When H2* + Cl* → HCl* + H* over Rh(111) at an Cl precoverage of 7.0 per nm² (surface cell area 1.01 nm²) is calculated with r²SCAN+rVV10//rev-vdW-DF2 (remark: not checked against measurements; the slab's lower magnetic state isn't used), the energy of reaction with all species adsorbed separately is -0.24 eV. We ran r²SCAN-D4//PBE0-D3(BJ) on the gas-phase reaction Zn(CH2tBu)Cl → ZnCl + CH2tBu (remark: the same calculation in ωB97M-V missed its lab check) and found that its bond dissociation enthalpy, ΔH_298 is 282.0 kJ/mol. We ran DD-RSH-CAM on a carbon dopant on an oxygen site (CO) in hexagonal La2O3 (space group No. 164) (1a site, nearest neighbours 6 La + 6 O, d_avg = 2.94 Å) (remark: r2SCAN misplaces the host's 4f levels; the host's gap may be too wide) and found that its charge-state transition level (1−/2−) referenced to the VBM is 4.39 eV and its charge-state transition level (1−/2−) under the CBM is 1.89 eV. We ran r²SCAN+rVV10 on C2H6 adsorbed on silanol-terminated α-quartz SiO2(0001), 9.7 geminal Si–OH nm⁻² (coverage 0.70 × 10¹⁴ cm⁻², molecular state) and found that its deformation energy of the substrate is 0.00 eV, its distortion energy of the adsorbate, E_dist,ads is 0.00 eV, its interaction energy of adsorbate and substrate frozen in their adsorbed geometries is -0.23 eV and its nonlocal dispersion contribution to the adsorption energy is -0.15 eV. When antipolar orthorhombic (Pbca) Hf0.5Zr0.5O2 with N on 9.38% of the anion sites and compensating vacancies on 4.69% of the O sites (stress-free, one quasi-random Hf16Zr16O55N6 cell) is calculated with DFT (r2SCAN) (remark: not checked against measurements), the calculated bandgap (counting any defect levels) is 3.6 eV. We ran r²SCAN (VASP) on Mg on Al's site at the coherent twin boundary on (111) in Al3Sc (space group No. 221) (mirror twin) (remark: not checked against measurements; the reference site may not be converged; no larger than its uncertainty) and found that its change in the fault energy per 1% of sites (of the Al sites, estimated for a dilute random solution) is -0.6 mJ/m². We ran rev-vdW-DF2 on the reaction Ta(N(CH3)2)4(NH)* → Ta(N(CH3)2)4N* + H* on N-terminated ε-TaN(10-11) (remark: this method missed its lab check) and found that its forward barrier E_a,fwd, referenced to the adsorbed reactant is 0.69 eV. We ran ωB97X-D3(BJ) on gaseous InMe(nBu)⁻ (singlet, anion of: butyl(methyl)indium) and found that its charge on the In atom from Hirshfeld population analysis (HPA) is -0.16 e, its charge on the methyl ligand from Hirshfeld population analysis is -0.40 e and its Hirshfeld charge on the butyl ligand is -0.44 e. When nitrogen substituting for oxygen in amorphous indium gallium oxide with In:Ga = 1:5 (O site with bonds to Ga (1.87, 1.94 Å) and In (2.16 Å) before defect formation, ε_F at the CBM, μ = ½E(N2) and ½E(O2)) is calculated with DD-PBE0 (remark: a learned potential made the glass; not checked against measurements, and a related check on crystals missed; one site in one model), the formation energy at charge -1 is 2.41 eV. We ran transition-state theory on rev-vdW-DF2//r²SCAN+rVV10 on bis(cyclopentadienyl)ruthenium adsorbed on a full inhibitor layer of pyridine (bound by pyridine → pyridine*; 2.5 per nm²) on pristine Ru(0001) (1.57 nm² periodic slab, gas held at 10 Pa) (remark: not checked against measurements; with estimated vibrations) and found that its log10 of the fractional coverage of physisorbed or chemisorbed intact molecules in equilibrium with the gas at 250 °C, not counting reactions is -6.8. We ran optB88-vdW//rev-vdW-DF2 on SiH2Cl* → SiHCl* + H* on Mo(110) (remark: not checked against measurements) and found that its energy of reaction with all species adsorbed separately is -0.42 eV. We ran DFT (r2SCAN) on polar orthorhombic (Pca21) HfO2 with Sr on 3.12% of the cation sites and compensating vacancies on 1.56% of the O sites (coherent with the (001) plane of the polar phase at -3% biaxial strain, in its own most stable orientation, one SQS supercell (Hf31SrO63)) (remark: not checked against measurements) and found that its energy difference from the polar Pca2_1 film, E − E_film(Pca2_1) is -61.3 meV per formula unit. When an O vacancy filled by one H in amorphous Ga2O3 (site-averaged) is calculated with HSE06 (relaxed in HSE06) (remark: a learned potential made the glass; not checked against measurements), the lowest single-hop barrier from metal-bound H to hydroxyl, charge state +1 is 1.38 eV and the lowest E_m for one H jump from metal to metal, charge +1 is 1.64 eV. We ran r²SCAN-D4//ωB97X-D3(BJ) on gaseous TiH2Cl2 (name: dichlorodihydridotitanium) (remark: not checked against measurements) and found that its vertical IP is 11.26 eV, its first adiabatic ionization energy (cation relaxes to a rearranged structure) is 7.92 eV, its EA_v is 1.65 eV, its adiabatic EA is 2.06 eV and its anion vertical electron detachment energy (VEDE) is 2.30 eV. When CaCu5-type YCu5 (crystal structure from r2SCAN) is calculated with r²SCAN+SOC + Boltzmann transport with a constant relaxation time (remark: the same calculation in r2SCAN missed its lab check on Hall coefficients for a constant mean free path; so anisotropic that a polycrystal's value can lie far from the mean), the normal Hall coefficient at 295 K (low field along a, negative for n-type conduction) is -0.853 ×10⁻¹⁰ m³/C, the ordinary weak-field Hall coefficient at 295 K with the field along the c axis (negative for electron-like carriers) is -4.35 ×10⁻¹⁰ m³/C and the ordinary Hall effect (OHE) coefficient averaged over orientations at 295 K (weak field, negative for electrons) is -2.02 ×10⁻¹⁰ m³/C. When platinum on the aluminum site (PtAl) in PtAl2 (space group No. 225) is calculated with DFT (r2SCAN), the Ω_rel (supercell size: 96 sites) is 0.8 Å^3 and the Bader charge of the Pt antisite atom is -0.76 e. We ran r²SCAN-D4//PBE0-D3(BJ) on the gas-phase reaction TiCl3(NEt2) → TiHCl3 + EtN=CHMe (remark: not checked against measurements) and found that its molar enthalpy of reaction, Δ_rH_m, at 298 K is 226.1 kJ/mol. When an In atom (bonded to 6 O at 2.10 to 2.31 Å) in amorphous In-Ga-Zn oxide (In:Ga:Zn = 1:4:1) (defect-free, quenched sample 2) is calculated with DFT (r2SCAN) (remark: such values missed their lab check, which had only other elements; a learned potential made the glass; the sign means little, as η is near 1), the C_Q(¹¹⁵In) is 190 MHz and the η (EFG) is 0.95. We ran r²SCAN on r²SCAN+rVV10 geometries on a Cl atom (bonded to 3 Ir of the surface) of reacted WCl6 (split into Cl5W (on Ir) and Cl (on Ir)) on bare Ir(111) surface (coverage 0.98 × 10¹⁴ cm⁻²) (remark: other products may be lower) and found that its Bader charge on Cl in the ground state is -0.35 e, its q_Bader(Cl) with the core hole (hole charge included) is 0.02 e and its increase in the adsorbate's Bader electron population with the core hole (an overestimate of the charge transfer) is 0.71. We ran DFT (r2SCAN) on InAs (space group F-43m) doped with 2.8×10²⁰ cm⁻³ Te occupying 1.56% of the As sublattice (neutral dopants in a periodic supercell, lattice constants fixed at the undoped r2SCAN+rVV10 values, without SOC) (remark: the same calculation in HSE06 missed its lab check; the sampled k-points may miss some valleys) and found that its Fermi level position above the VBM is 1.333 eV, its absorption-edge blueshift is 1.294 eV, its electron optical mass is 0.233 mₑ and its Drude plasma frequency is 1.28 eV. We ran r²SCAN ΔSCF on HSE06+D3(BJ) geometries on a Mo atom (bonded to 6 S at 2.39 Å; 3.1 Å into the monolayer MoS2 from the interface) in a stack of h-BN on monolayer MoS2 (remark: atoms' shifts narrowly missed their lab check; one small model of the interface) and found that its core-level Mo 3d binding-energy shift (relative to the mean line inside the monolayer MoS2) is 0.00 eV. We ran r²SCAN-D4/SMD//B3LYP-D4 on hydrolytic Si–O cleavage facilitated by aqueous ethylenediamine in a Si(OH)3-OSi(OH)3 cluster representing SiO2 (with 3 extra explicit water molecules and 1 M etchant, via an associative route) (remark: this method missed its lab check) and found that its free energy of the pre-reaction complex with respect to the isolated reactants at 25 °C is -17.2 kJ/mol, its Gibbs free energy difference ΔG at 25 °C of transition state 1 (Si-O formation accompanied by H transfer) with respect to the sum of the isolated reactants is 26.5 kJ/mol, its G_rel of the intermediate (adduct, 25 °C, separated reactants as reference) is 14.0 kJ/mol, its ΔG_TS2 relative to the free reactants (Si-O breaking, T = 25 °C) is 32.0 kJ/mol and its ΔG_PC relative to isolated reactants (T = 25 °C) is -14.9 kJ/mol. We ran hybrid DFT (HSE06) on an interstitial carbon atom (C_i) in monoclinic ZrO2 (charge -1, spin 1/2, about C1 symmetry, nucleus: O with 4 Zr at 2.13 to 2.34 Å, 2.62 Å from the atom with the most spin) (remark: this charge is never the stable one) and found that its p-orbital spin population in the atom's PAW sphere is 0.012 electrons. When a bilayer of WSSe (S-W-Se from the bottom) on WSSe (Se-W-S from the bottom) sliding from AbA BcB to AbA CaC stacking (sites lettered from the bottom, anions in capitals) is calculated with r²SCAN+rVV10 (remark: not checked against measurements), the energy barrier per unit area for interlayer sliding is 1.680 meV/Å^2, the ideal interlayer shear strength is 455 MPa, the 2D stiffness coefficient C11 of a single layer is 145.4 N/m and the 2D stiffness coefficient C12 of a single layer is 30.0 N/m. We ran DFT (r2SCAN) on an O atom (bonded to 3 Zn; to 4 Zn without the defect; 1.54 Å from the defect) at interstitial H (charge +1; as a hydroxyl; nearest metals Zn at 2.4 Å, Zn at 2.4 Å, Zn at 2.4 Å, Zn at 2.5 Å and Zn at 2.5 Å) in amorphous In-Zn-O with In:Zn = 1:5 (remark: not checked against measurements; a learned potential made the glass; without the cell's charged background, about 0.2 eV higher per unit of positive charge; with the core hole its sign may differ) and found that its O 1s binding energy shift in the initial-state approximation, relative to the O mean in the pristine film is -0.12 eV and its defect-induced initial-state shift in the O 1s binding energy of the same atom is -0.23 eV. We ran DFT (LDA) on a 5-layer stack of WSe2 in AbA CaC AcA CaC AbA stacking (sites lettered from the bottom, anions in capitals) (remark: not checked against measurements; the LDA lacks long-range dispersion) and found that its binding energy per interface between layers is 12.92 meV/Å^2. We ran PBEsol ΔSCF on r²SCAN geometries on the fluorine-hydrogen pair (F_N–H_i) in GaN (charge +1, atom: Ga with 3 N at 1.89 to 1.91 Å and 1 F at 1.93 Å, 1.9 Å from the defect) (remark: such values missed their lab check, which had only other elements) and found that its Ga 2p core-electron binding energy shift (ΔCEBE) relative to the pristine lattice is 0.95 eV. We ran scalar-relativistic r²SCAN on a neutral Cr atom interacting with a neutral In atom in vacuum (energetically most favorable electronic state identified) and found that its highest occupied orbital eigenvalue ε_H at 2 Å is -3.51 eV, its highest occupied orbital eigenvalue ε_H at 2.2 Å is -3.32 eV, its highest occupied orbital eigenvalue ε_H at 2.4 Å is -3.53 eV and its highest occupied orbital eigenvalue ε_H at 2.6 Å is -3.55 eV. When dangling bond on a germanium atom with two Ge and one O nearest neighbors, in the vicinity of the GeO2/Ge(001) interface (0.9 Å into the Ge from interface 1, total charge 0, reaction: Ge-H + H′2 → Ge-H′ + HH′) is calculated with HSE06 + transition-state theory with a kT/h prefactor (remark: one path at one site in one model; an end point may not be fully relaxed; more than one step, with one saddle converged; not checked against measurements), the log10(k_f/s⁻¹) with zero-point energy correction at 125 °C is -18.7, the log10(k_f/s⁻¹) with zero-point energy correction at 400 °C is -5.6, the log10 of the reverse-reaction rate per second with zero-point vibrational energy correction, 125 °C is -21.3 and the log10 of the reverse-reaction rate per second with zero-point vibrational energy correction, 400 °C is -7.1. When gaseous RhF2Cl⁻ (doublet, anion of: chlorodifluororhodium) is calculated with ωB97M-V//ωB97X-D3(BJ) (remark: a ground state's spin is unsure), the ΔE_elec (quartet − doublet) is 0.14 eV. When the carbon-zinc pair (CSi–ZnSi) in Si (charge -1, spin 1/2, about Cs symmetry, nucleus: Si with 4 Si at 2.36 to 2.38 Å, 3.9 Å from the atom with the most spin, mean of 2 alike) is calculated with hybrid DFT (HSE06) (remark: the isotropic part lacks core polarization), the smallest-magnitude principal value of the ²⁹Si hyperfine tensor is -12.8 MHz, the ²⁹Si A-tensor principal component of second-largest magnitude is -13.5 MHz and the largest-magnitude principal value of the ²⁹Si hyperfine tensor is -27.0 MHz. We ran r²SCAN with a full core hole on an O atom (neighbours Ga at 1.86 Å (which has 4 O), Zn at 2.02 Å (4 O), In at 2.19 Å (5 O), In at 2.26 Å (6 O); 2.57 Å from the defect) at an O vacancy (charge 0; the missing O was bonded to 2 In, 1 Ga and 1 Zn; nearest metals In at 2.1 Å, Zn at 2.2 Å, In at 2.3 Å, Ga at 2.4 Å and Zn at 3.3 Å) in amorphous InGaZnO4 (1 eV broadening, energy scale calibrated to ZnO's measured peak) (remark: not checked against measurements; a learned potential made the glass) and found that its maximum cross-section σ_max of the 1st of 2 O K-edge absorption peaks is 1.05 Mb and its oxygen K-edge photoabsorption cross section at peak 2 of 2 is 0.69 Mb.